Simulation summary

According to r²SCAN+rVV10, trigonal Li4CaLaSbTe2Se (space group P3m1) has a bulk modulus K of 37 GPa. At the DFT-HSE06 level, Ga2AsTe (space group P-3m1) shows a calculated smallest direct gap of 1.38 eV and a calculated E_gap with SO coupling of 0.85 eV. At the DFT-HSE06 level, cubic LiBeSb (space group F-43m) shows a calculated bandgap of 1.5 eV. At the DFT-r2SCAN level, trigonal Co2Pt5Cu2 (space group P-3m1) shows a ρ of 16.40 g cm⁻³, an energy above the convex hull of competing phases of 61 meV per atom, an E_coh of 5.18 eV atom⁻¹ and a DOS(E_F) of 0.65 per eV per atom. According to DFT-r2SCAN, the (001) surface of Li2NbNi9Cu2Sb4 (space group I4/mmm) (no spin) has a surface energy σ of 0.3 J/m². According to r²SCAN+rVV10, Co2NS4 (space group Pca21) has a bulk modulus K of 57 GPa. At the DFT-r2SCAN level, the (0001) surface plane of hexagonal AlTaN2 (space group P63/mmc) shows a surface energy σ of 3.1 J/m². According to DFT-HSE06, monoclinic Ni3Al4O9 (space group C2/m) has a calculated smallest direct gap of 5.05 eV. According to DFT-r2SCAN, the (101) surface plane of monoclinic Ca3Sc8ThO16 (space group P21) has an ionisation energy of 3.0 eV. At the DFT-HSE06 level, orthorhombic BaBiO2(IO3) (space group Cmc21) shows a formation energy from the elements of -1.3 eV atom⁻¹. At the DFT-r2SCAN level, the (100) surface plane of cubic NbFeSn (space group F-43m) shows a surface energy σ of 1.9 J/m². According to DFT-r2SCAN, trigonal CuAl5O9 (space group P321) has a volume per atom of 9 Å³ per atom. At the DFT-HSE06 level, α-gallium oxide (space group R-3c) shows a HSE06 conduction-band complexity factor of 1, a m_e* (HSE06, lightest direction) of 0.26 mₑ, a HSE06 conduction-band effective mass in the heavy-mass direction of 0.27 mₑ, an assured N_v*K* for electrons (HSE06) of 1, an assured electron density-of-states effective mass (HSE06) of 0.26 mₑ and a minimum direct CB1–CB2 splitting near the CBM (HSE06, up to 5 eV) of 4.02 eV. At the r²SCAN+rVV10 level, the (100) surface plane of orthorhombic Cs2WO4 (cesium tungstate) (space group Fmm2) shows a surface energy σ of 0.2 J/m². According to DFT-r2SCAN, tetragonal Pt5AgSn2 (space group P4/mmm) has a ρ of 16.54 g cm⁻³, an energy above the convex hull of competing phases of 77 meV per atom, an E_coh of 5.02 eV atom⁻¹ and a DOS(E_F) of 0.44 per eV per atom. At the HSEsol level, Mg12Hg3SnTe16 (space group P-4m2) (no spin) shows a formation energy from the elements of -0.8 eV atom⁻¹. According to DFT-r2SCAN, the (11-23) surface plane of hexagonal Sc2Ti3B2C4 (space group P63/mmc) has a surface energy σ of 2.7 J/m². At the the study of doping limits (r²SCAN, against HSE06's band edges) level, trigonal LuIn3O6 (space group P-3) shows a p-type pinning level E_pin − E_VBM of 0.95 eV. According to DFT-r2SCAN, the (10-1) surface plane of monoclinic AgNi2O4 (space group P2/m) has a surface energy σ of 0.7 J/m². At the DFT-r2SCAN level, the (001) surface plane of monoclinic SnSi2O6 (space group C2) shows a surface energy σ of 0.7 J/m². At the HSE06 with spin-orbit coupling level, cubic Ag3VTe4 (space group P-43m) shows a calculated bandgap of 1.1 eV. At the DFT-r2SCAN level, the (100) surface plane of orthorhombic ZnInSnN3 (space group Pnnm) shows an ionisation energy of 5.5 eV. According to DFT-HSE06, orthorhombic NaLi2BO3 (space group Pmmn) has a calculated smallest direct gap of 6.48 eV. At the DFT-HSE06 level, SrTi2O5 (space group Cmcm) shows a magnetic moment of 0.0 μ_B/atom.